Computed values

1. (1 0 0)-oriented L10 CoNi surface: DFT (r2SCAN) γ_surf 2.66 J m-2
2. Ni3Cu13 [Amm2, No. 38]: DFT (r2SCAN) modulus of elasticity in tension 160 GPa
3. Ta4GaC3 [P63/mmc, No. 194]: PBEsol+DMFT at 600 K with a fixed double counting, paramagnetic DMFT gap in the paramagnetic phase 0.0 eV, ratio of the DMFT effective mass to the band mass 1.05, γ_DMFT per f.u. 5.8 mJ/(mol K²), instantaneous local moment from dynamical mean-field theory 1.659 μ_B, long-time μ_loc (DMFT) 0.06 μ_B
4. BaIn2Te4 [Cccm, No. 66]: r2SCAN+rVV10 V/N 37.8 Å^3/atom